Computed values

Within r²SCAN, Li2IrPtCd2In2 [P-4m2] is found to have a nearest neighbours (Ir–In) of 2.79 Å, a nearest neighbours (Li–In) of 2.79 Å, a nearest neighbours (Li–Cd) of 2.80 Å and a nearest neighbours (Pt–Cd) of 2.81 Å.

Within r²SCAN, Bf-titanium monoboride is found to have an absorption of a small sphere in water (400 to 700 nm) of 13 μm²/μm³ and an absorption of a small sphere in water (700 to 1350 nm) of 6.2 μm²/μm³.

Within r²SCAN, Mg2SbH [P2_1/m] is found to have a mean Bader charge (Mg) of 1.60 e, a mean Bader charge (Sb) of -2.33 e and a mean Bader charge (H) of -0.87 e.

Na2CuCrF7 [Pnma] was studied in HSE06, where its theoretical least direct gap equals 4.33 eV.

Within r²SCAN, Ag7TeSe3 [Cm] is found to have an electrons per atom (filled shells, Se 4p) of 4.9 and a band centre from the Fermi level (filled shells, Se 4p) of -2.92 eV.

Within r²SCAN, potassium orthonitrate [Pnma] is found to have an electron mass (along c) of 0.56 m_e, an electron mass (along b) of 0.59 m_e and an electron mass (along a) of 0.62 m_e.

Within r²SCAN, AgZnIn2 [R-3m] is found to have a bulk modulus of 61 GPa.

Within r²SCAN, NaCu3MnSe4 [P-43m] is found to have a magnetisation of 0.18 T and a spin polarisation at Fermi level of 100 %.

Within r²SCAN, LiBH2 [Cm] is found to have an electron mass (at 11° from the normal to the ab plane) of 0.28 m_e, an electron mass (at 11° from a) of 0.82 m_e and an electron mass (along b) of 1.1 m_e.

Within r²SCAN, Y4Ta2Sn3C3 [C2/c] is found to have a mean Bader charge (Y) of 1.65 e, a mean Bader charge (Ta) of 1.40 e, a mean Bader charge (Sn) of -1.02 e and a mean Bader charge (C) of -2.11 e.

delta-zirconium dihydride [Fm-3m] was studied in r²SCAN, where its energy of formation equals -0.62 eV/atom. Experiment gives ZrH2 (I4/mmm) a formation enthalpy of -169 kJ/mol (single crystal, 298 K).

Y2Pt4InSn3 [P-4m2] was studied in r²SCAN, where its wavelength (dip in reflectance) equals 440 nm and its reflectance (dip in reflectance) equals 37 %.

Rb2UNbO6 [Fm-3m] was studied in r2SCAN+U, where its energy of formation equals -2.96 eV/atom.

La4ZrP5 [I4] was studied in r2SCAN+rVV10, where its volume equals 25.5 Å³/atom.

Within r2SCAN+rVV10, PtBi5 [Cm] is found to have a permittivity at 633 nm (ε1) of -12 and a permittivity at 633 nm (ε2) of 34.

Within r²SCAN, HfTaCN [R3m] is found to have a states at Fermi level with spin-orbit coupling of 0.29 per eV per atom and a cohesive energy with spin-orbit coupling of 7.72 eV/atom.

Rb3OBr [Pm-3m] was studied in r2SCAN + SOC, where its valence split off energy equals 0.003 eV, its valence spin splitting equals 0.00 meV, its valence spin splitting coefficient α equals 0.00 eV Å, its conduction spin splitting equals 0.00 meV and its conduction spin splitting coefficient α equals 0.00 eV Å.

C9H14N2O2S [P-1] was studied in r2SCAN+rVV10, where its volume equals 8.9 Å³/atom.

Within HSE06, BaLaGa3O7 [Cmm2] is found to have a theoretical band gap of 5.12 eV.

PdCu4Si [C2/m] was studied in r²SCAN, where its elastic constant (C46) equals 14.5 GPa.

Ag5Cr2F12 [C2/m] was studied in r2SCAN+U, where its elastic constant (C11) equals 103 GPa, its elastic constant (C12) equals 57.3 GPa, its elastic constant (C13) equals 48.0 GPa, its elastic constant (C22) equals 126 GPa, its elastic constant (C23) equals 41.0 GPa and its elastic constant (C33) equals 57.1 GPa.

Within r²SCAN, ordered Ba0.5Sr0.5Sn [Pmc2_1] is found to have an elastic constant (C11) of 67.9 GPa, an elastic constant (C12) of 19.0 GPa, an elastic constant (C13) of 19.7 GPa, an elastic constant (C22) of 54.2 GPa, an elastic constant (C23) of 21.6 GPa and an elastic constant (C33) of 59.6 GPa.

RbNF6 [R-3] was studied in r²SCAN, where its mean Bader charge (Rb) equals 0.94 e, its mean Bader charge (N) equals 1.11 e and its mean Bader charge (F) equals -0.34 e.

C8H16CuF6N4O4 [C2/c] was studied in r2SCAN+rVV10, where its electrons per atom (filled shells, C 2p) equals 2.2, its band centre from the valence band top (filled shells, C 2p) equals -6.89 eV, its electrons per atom (filled shells, O 2p) equals 4.7, its band centre from the valence band top (filled shells, O 2p) equals -3.96 eV, its electrons per atom (filled shells, F 2p) equals 5.1 and its band centre from the valence band top (filled shells, F 2p) equals -7.17 eV.